Computed values

orthorhombic Ge2 Hf1 Si2 Ti1 [#22], SL with (m, n) = (1, 1) by PBE → average bond length from Hf to its 10 closest atoms 2.805 angstrom